{"formula": "HfO2(-111) (monoclinic, hydroxylated, 2.3 terminal OH nm⁻² + 2.3 bridging OH nm⁻²)", "case": "surface Hf atom (bonded to 6 O, and to N of the adsorbate; 1.8 Å below the adsorbate-free surface's top heavy atom; one of 2 alike) beside the adsorbed product of the step O-H* + Hf(NEtMe)4 → O-Hf(NEtMe)3* + HNEtMe, 0.76 nm⁻² coverage", "xc": "r2SCAN ΔSCF on r2SCAN+rVV10 geometries", "remark": "its lab check passed, but had no case like this; its calibration, in a metal, may not carry over; the product may have lower forms; less sure for a transition metal in a compound", "binding energy Eb of the hafnium 4f7/2 level with respect to the vacuum level of the surface without adsorbates (calibrated to one measured line) [eV]": 21.28}